{"compound": "cubic BN", "system": "interstitial H (H_i), charge state -1", "method": "HSE06", "on-site force constant of H (softest direction) [eV/Å²]": 13.7, "on-site force constant of H (intermediate direction) [eV/Å²]": 13.7, "on-site force constant of H (stiffest direction) [eV/Å²]": 25.7}
{"compound": "OH-terminated α-cristobalite SiO2(101) bearing 4.9 single Si–OH groups per square nanometer", "system": "Cl atom (in Cl3HOW; bonded to W; accepting an H bond from O) of the adsorbed product of the step O-WCl4* + H2O → O-WCl3(OH)* + HCl (earlier: WCl5 binds at O-H and loses Cl as HCl), θ = 0.61 nm⁻²", "method": "r2SCAN on r2SCAN+rVV10 geometries", "remark": "the product may have lower forms", "Bader charge of Cl (ground state) [e]": -0.60, "Bader charge of Cl (with the core hole, counting its charge) [e]": 0.06, "adsorbate's gain of Bader electrons with the core hole (which overstates the charge transfer)": 0.15}
{"compound": "one Cu interstitial in FSG (SiOF) with 7% F", "system": "charge -1, Fermi level at the gap centre, ⟨lowest-energy site⟩ averaged over the simulation cells", "method": "PBEsol on r2SCAN geometries", "remark": "not checked against measurements; the glass is a bond-switching model", "solution energy (against bulk Cu) [eV]": 4.61, "solution energy (against a free Cu atom) [eV]": 0.54}
{"compound": "dissociative attachment (e + CoO → Co + O⁻, gas phase)", "method": "B2GP-PLYP-D3(BJ)//ωB97X-D3(BJ)", "remark": "not checked against measurements; spin-contaminated", "thermochemical threshold energy at 0 K [eV]": 1.98}
{"compound": "N adatom on Rh(111)", "method": "r2SCAN+rVV10//rev-vdW-DF2", "remark": "the same calculation in rev-vdW-DF2 missed its lab check; the slab's lower magnetic state isn't used", "formation energy (against NH3(g) and H2(g)) [eV]": 0.34}
{"compound": "perovskite SrTiO3 with 1 Zn for Ti and 2 Ta for Ti in 8 formula units", "system": "lowest arrangement found, stress-free, space group P1, pseudocubic axes a ≤ b ≤ c", "method": "LDA", "remark": "the same calculation in PBEsol on the r2SCAN+rVV10 structure missed its lab check; its symmetry isn't settled", "optical permittivity along a": 5.64, "optical permittivity along b": 5.64, "optical permittivity along c": 5.60}
{"compound": "O-terminated TiN(111) (1 ML of O on the sites of the next N layer, with H on one third of the O atoms)", "system": "Br atom (no bond to the surface; accepting 2 H bonds from O) of reacted HBr (split into Br (with no bond to the surface) and H (on O)), θ = 1.08 nm⁻²", "method": "RPBE ΔSCF on r2SCAN+rVV10 geometries", "remark": "its lab check passed, but had no case like this; an idealized termination; other products may be lower", "core-level Br 3d5/2 binding energy (from the Fermi level, calibrated to one measured line) [eV]": 68.02}
{"compound": "gas-phase reaction cyclo[C(CH2CH3)CH2CH2CH2CH] → cyclo[C(CH2CH3)CH2CH2CHCH] + H", "method": "a collision-limit estimate on CCSD(T)//PBE0-D3(BJ) with Lindemann falloff", "remark": "not checked against measurements", "log10 of an upper bound on the rate constant in s⁻¹ (300 °C, in 100 Pa of N2)": -15.4}
{"compound": "amorphous InGaO_x (In/Ga = 1/1)", "system": "Ga atom (neighbours O at 1.85, 1.91, 1.93, 1.95 and 1.96 Å; nearest metal Ga at 2.94 Å; 2.54 Å from the defect) at interstitial H (charge +1; as a hydroxyl; nearest metals Ga at 2.5 Å, Ga at 2.6 Å, In at 2.7 Å, In at 3.0 Å and In at 3.0 Å)", "method": "r2SCAN", "remark": "such values missed their lab check; a learned potential made the glass", "quadrupole coupling C_Q of ⁷¹Ga [MHz]": 7.1, "field-gradient asymmetry η": 0.88}
{"compound": "hydroxylated wurtzite ZnO(0001), with 5.6 bridging OH per nm², after adsorbing 5.5 HF per nm²", "system": "removal of one surface atom as ZnF2(g), 1.08 nm² cell", "method": "HSE06//r2SCAN+rVV10", "remark": "not checked against measurements; a rebuilt layer, which a real surface needn't reach; an upper bound; the polar slab has an unscreened field", "removal energy (at the easiest site found, with any ligands taken from the surface) [eV]": 3.68}
{"compound": "InP", "space_group": "F-43m, #216", "system": "Be_In at the P core of the 90° Shockley partial dislocation, Burgers vector 1/6⟨112⟩, line along ⟨110⟩, glide plane (111), core structure: glide set, with the double-period reconstruction, one defect per 16.7 Å of line", "method": "HSE06 on r2SCAN geometries", "remark": "not checked against measurements", "most stable charge state (at the core, Fermi level at mid-gap) [e]": -1, "most stable charge state (in the bulk, Fermi level at mid-gap) [e]": -1}
{"compound": "Co", "space_group": "P63/mmc, #194", "system": "brittle cleavage on a (0001) plane containing an interstitial nitrogen layer, 1 N per 4 primitive in-plane unit cells (planar density 4.78 × 10¹⁴ cm⁻²), electrically neutral cell, fracture plane between layers initially 1.98 Å apart", "method": "r2SCAN on rescaled PBEsol geometries", "remark": "not checked against measurements", "change in the rigid work of separation per N atom (from the pure crystal's) [eV]": -0.58, "peak traction (in rigid separation, estimated at PBEsol's peak opening) [GPa]": 33.0, "relative change in the peak traction (from the pure crystal's, estimated at PBEsol's peak opening) [%]": -5.0}
{"compound": "Si(111) with singly terminated top-layer atoms (5.2 per nm² carrying F instead of H, any others keeping H)", "system": "recoil ejection of F from the surface, outermost F atom with 1 F-Si bond to the surface, 6.702 eV recoil along the outward surface normal, 1.15 nm² cell, 0 K, single trajectory", "method": "r2SCAN molecular dynamics", "magnetic moment within the F's atomic spheres (at 6.86 fs) [μB]": 0.00, "magnetic moment within the F's atomic spheres (at 15.21 fs) [μB]": 0.00, "magnetic moment within the F's atomic spheres (at 24.21 fs) [μB]": 0.00, "magnetic moment within the F's atomic spheres (at 37.71 fs) [μB]": 0.51, "magnetic moment within the F's atomic spheres (at 54.21 fs) [μB]": 0.55, "magnetic moment within the F's atomic spheres (at 72.21 fs) [μB]": 0.57}
{"compound": "underdense amorphous InGaZnO4 of density 5.24 g/cm³", "system": "O atom (bonded to 2 Ga and 1 Zn; 3.89 Å from the defect) at interstitial H (charge -1; as a hydroxyl; nearest metals Zn at 2.3 Å, Zn at 2.6 Å, In at 2.9 Å, In at 3.0 Å and In at 3.3 Å)", "method": "LAK on r2SCAN geometries", "remark": "such values missed their lab check; a learned potential made the glass; metals trap two of the electrons, and in HSE06 such forms are almost never as stable as charge +1", "quadrupole coupling C_Q of ¹⁷O [MHz]": 4.04}
{"compound": "gas-phase ion-pair dissociation e⁻ + ZrH4 → ZrH3⁺ + H⁻ + e⁻", "method": "PBE0-D3(BJ)//ωB97X-D3(BJ)", "remark": "not checked against measurements", "thermochemical threshold energy at 0 K [eV]": 9.81}
{"compound": "[Co(C3H4N2)(H2O)5]³⁺(aq)", "system": "octahedral, singlet, ligand bound by 1 ring N, protonated at ring N; ligand, in any protonation state: pyrazole", "method": "B3LYP-D4/C-PCM with no outer waters", "bond length from Co to the ligand's ring N [Å]": 1.907, "shortest bond length from Co to water [Å]": 1.912, "longest bond length from Co to water [Å]": 1.943}